DFT results

[r2SCAN+rVV10] initially bare bixbyite Y2O3(111) surface at an adsorbed HF coverage of 1.5 nm⁻², 1.94 nm^2 surface supercell: average Bader charge, before surface modification, on surface Y atoms that receive 1 added F = 2.19 e, mean Bader charge of surface Y bonded to 1 added F, after modification = 2.25 e, pre-modification average Y–O back-bond distance (bonds that remain unbroken) at surface Y sites that bind 1 added F = 2.235 Å, final mean length of surviving Y–O back bonds at surface Y coordinated by 1 added F = 2.288 Å
[hybrid DFT (HSE06)] Ga1 N1, Va_Ga-Mn_Ga, total spin moment of 5 μB in the 0 charge state and 4 μB in the -1 charge state (remark: the spin is unsure; the carrier changes its orbital on the way; such barriers missed their lab check, and real ones can be far lower): nonradiative electron capture barrier in the Marcus approximation, charge state 0 before capture = 0.74 eV
[DFT-LDA] tetragonal (P42/nmc) HfO2 with Lu on 18.8% of the cation sites and compensating vacancies on 4.69% of the O sites, stress-free, one quasi-random Hf26Lu6O61 cell (remark: not checked against measurements; the tetragonal cell is distorted, and is tetragonal only on average; nearer to cubic than to tetragonal): mean electronic dielectric constant = 5.02
[r2SCAN + spin-orbit coupling + Boltzmann transport with a constant mean free path] Hf3Sb (space group I-4), r2SCAN structure (remark: the same calculation in r2SCAN missed its lab check; so anisotropic that a polycrystal's value can lie far from the mean): ordinary Hall effect (OHE) coefficient in a weak a-axis magnetic field at 295 K (negative for electrons) = -8.70 ×10⁻¹⁰ m³/C, normal Hall coefficient at 295 K in a weak magnetic field parallel to c (negative for n-type conduction) = -4.87 ×10⁻¹⁰ m³/C, direction-averaged initial slope dρ_H/dB of the ordinary Hall resistivity at 295 K (negative if electron-like) = -7.42 ×10⁻¹⁰ m³/C
[harmonic transition-state theory on rev-vdW-DF2] splitting of surface-bound BO into adsorbed boron and oxygen atoms on Al-terminated CuAl2(001) in the θ phase (remark: this method missed its lab check on barriers): lg(k_fwd/s⁻¹) at 200 °C = 5.3, lg(k_fwd/s⁻¹) at 300 °C = 6.6, lg(k_fwd/s⁻¹) at 400 °C = 7.4, 300 °C reverse rate constant per site at unit coverages, log10(k/s⁻¹) = 0.5
[PBEsol ΔSCF on HSE06 geometries] orthorhombic Hf0.5Zr0.5O2(100) on amorphous Al2O3, Al atom (bonded to 5 O at 1.81 to 1.98 Å; 2.3 Å into the amorphous Al2O3 from the interface) in a stack (remark: atoms' shifts narrowly missed their lab check; one small model of the interface; the alloy is an ordered stand-in; the frozen core made Al's shifts 12% off in test molecules): ΔBE(Al 2p) vs. the amorphous Al2O3 interior mean = 0.50 eV, Al 2p BE shift due to initial-state effects, relative to the average BE inside the a-Al2O3 layer = 0.62 eV, ΔBE(Al 2p) from final-state screening (vs. a-Al2O3 interior average) = -0.12 eV
[ωB97X-D3(BJ)] transition state of the gas-phase reaction Si(CH3)2(N(CH3)2)2 + SiH3OH → Si(CH3)2(OSiH3)(N(CH3)2) + HN(CH3)2, singlet path; second reactant: a molecular model of a lone silanol, in its smallest model; surface modeled: silica: r_Si–N (breaking bond) = 1.90 Å, breaking-bond Si-N MBO = 0.74, r_H–O (breaking bond) = 1.52 Å, breaking-bond H-O MBO = 0.20, incipient Si–O bond distance = 2.38 Å, Mayer's bond order for the nascent silicon-oxygen bond = 0.28
[transition-state theory on r2SCAN+rVV10] clean Ru(0001) surface, reaction Ru(tmm)(CO)3 → C7H5O3Ru* + H* (by C-H scission; Ru(tmm)(CO)3 = tricarbonyl(trimethylenemethane)ruthenium) at a full inhibitor layer of ethanol (bound by EtOH → C2H5O* + ½ H2; 5.7 per nm²), less one molecule per cell,, A = 1.57 nm², P = 10 Pa (remark: not checked against measurements; the inhibitors move aside, over an unknown barrier; with estimated vibrations): log10(A / s⁻¹) for the reaction from the adsorbed state at 250 °C = 12.5, log10 of the rate constant from the adsorbed state in s⁻¹ at 250 °C = 7.6
[HSE06 on r2SCAN geometries] a-InGaZnO4 (low density, 5.24 g/cc), H atom (neighbours Zn at 1.69 Å (which has 3 O), Zn at 1.81 Å (4 O); nearest O at 2.65 and 2.85 Å) at interstitial H (charge -1; as H on metal; nearest metals Zn at 1.7 Å, Zn at 1.8 Å, In at 3.1 Å, In at 3.4 Å and Zn at 3.7 Å) (remark: such values missed their lab check, which had only other elements; a learned potential made the glass; the structure isn't a minimum in HSE06; usually not the lowest form at this charge; includes a lasting rearrangement of the glass): C_Q (e²qQ/h) of ²H = 0.067 MHz, asymmetry parameter of the nuclear quadrupole interaction = 0.10
[ωB97M-V//r2SCAN+rVV10] clean TiO2-terminated (001) surface of tetragonal SrTiO3, etch step *TiF2 + HF(g) → *TiF2-F + H (on 1 O) (HF splitting its H-F bond; once the site has reacted with 2 HF), 1.21 nm^2 surface supercell (remark: not checked against measurements; other bonds change too; the product isn't quite the equation's; the reference surface relaxed to a lower form): reaction energy relative to the separated reactants = -1.95 eV
[optB88-vdW//rev-vdW-DF2] elementary step C2H2* → CHC* + H* at the Si/Ti-terminated (0001) surface of Ti5Si3 (remark: the same calculation in rev-vdW-DF2 missed its lab check; its magnetic state may differ from rev-vdW-DF2's; the program warned about an electronic state; the barrier may be too low, as DFT didn't follow the whole path): saddle-point energy with respect to the gaseous reactant = -3.11 eV
[optB88-vdW//rev-vdW-DF2] CH3C adsorbate on Rh(211) (remark: the same calculation in rev-vdW-DF2 missed its lab check): formation energy relative to CH4(g) and H2(g) = 0.97 eV